At the vdW-DF2 level, a substitutional Ta impurity at the Ti site (Ta_Ti) (site 1 of 2) in TiCo₃ (C2/m, no. 12) (substitution level 1/9) shows a density of states within about 0.4 eV of the Fermi level of 1.504 states/eV per atom, a net spin moment of the cell of 0.005 μB and a largest spin moment on one atom of 0.015 μB.
According to HSE06 hybrid DFT, the (010) face of Mg₃Se₂Te (Cc, no. 9) (19.4 Å thin film) has a theoretical band gap of 3.32 eV.